According to r²SCAN, PdMoTi₆ [I4/mmm] has a unscreened plasma energy of free electrons of 2.91 eV, a least unscreened plasma energy over polarisations of 2.24 eV, a lowest plasmon of 9.59 eV, a sunlight absorbed by an opaque piece of 39 %, a daylight through a 10 nm film of 18 % and a width of hyperbolic range of 0.00 eV.
According to r²SCAN, Ru₄SmB₄ [I4₁/acd] has a unscreened plasma energy of free electrons of 2.29 eV, a least unscreened plasma energy over polarisations of 1.72 eV, a lowest plasmon of 20.96 eV, a sunlight absorbed by an opaque piece of 44 %, a daylight through a 10 nm film of 17 % and a width of hyperbolic range of 0.00 eV.
According to r²SCAN, Ca3Pd9GeB2 [P-3m1] has a unscreened plasma energy of free electrons of 3.22 eV, a least unscreened plasma energy over polarisations of 3.10 eV, a lowest plasmon of 10.56 eV, a plasmonic quality −ε1/ε2 at 633 nm of 0.03, a sunlight absorbed by an opaque piece of 44 % and a daylight through a 10 nm film of 27 %.
At the r²SCAN level, Ga₂Zn₂Mg₃ [Immm] shows a unscreened plasma energy of free electrons of 7.16 eV, a least unscreened plasma energy over polarisations of 5.11 eV, a lowest plasmon of 12.70 eV, a plasmonic quality −ε1/ε2 at 633 nm of 0.05, a sunlight absorbed by an opaque piece of 26 % and a daylight through a 10 nm film of 8 %.